We ran HSE06 hybrid DFT on thallous fluoride (TlF) (space group P6_3/mmc, #194) (remark: doubtful: it includes the strain energy of another functional's geometry) and found that its energy relative to the Pbcm structure is 59.48 meV/atom.